According to r2SCAN with HSE06 band edges, Ag_{i} in cubic spinel AgIn5S8 (space group F-43m) has a transition level above valence band (+1/0) of 0.94 eV and a transition level below conduction band (+1/0) of 0.01 eV. According to HSE06, a nearest-neighbor O_{i}–Al_{La} pair in A-type La2O3 has a metastable transition level above valence band (0/-1) of 2.47 eV, a metastable transition level below conduction band (0/-1) of 2.83 eV, a metastable transition level above valence band (-1/-2) of 1.51 eV and a metastable transition level below conduction band (-1/-2) of 3.80 eV. According to r2SCAN, the L12 ScPt3(110) surface (top layer half a plane of Pt, then ScPt) has an outer atoms move out from slab middle (Pt) of -0.16 Å. At the r2SCAN+U level, the K2NiO2(101) surface (space group I4/mmm) (top layer K, then O) shows an outer atoms move out from slab middle (K) of -0.18 Å. At the PBE0 level, Al on Zn's site next to S on O's site in wurtzite ZnO (space group P63mc) shows a binding energy (positive if they attract) (Al_Zn(+1) + S_O(0) → Al_Zn–S_O(+1)) of -0.50 eV. According to r2SCAN with HSE06 band edges, Vac_{O} in YOF (space group Pnma) has a zero phonon line (hole capture at charge +1) of 3.61 eV, a relaxation energy (hole capture at charge +1) of 1.68 eV, a mean phonon energy (hole capture at charge +1) of 44 meV, a lower bound on the Huang Rhys factor (hole capture at charge +1) of 37.9, a classical barrier to nonradiative capture (hole capture at charge +1) of 0.56 eV and an emission peak if radiative (hole capture at charge +1) of 1.93 eV. According to r2SCAN+U, the CsBa2Cr2F11(101) surface (space group I4/mmm) (top layer half a plane of Cs, then 2 F) has a filled surface states above valence top of 0.20 eV and a tensile surface stress averaged over directions of -0.1 N/m. According to r2SCAN+rVV10, the BaSr2SnO(100) surface (space group P4/mmm) (top layer half a plane of BaSrO, then SrSn) has a work function of 1.83 eV.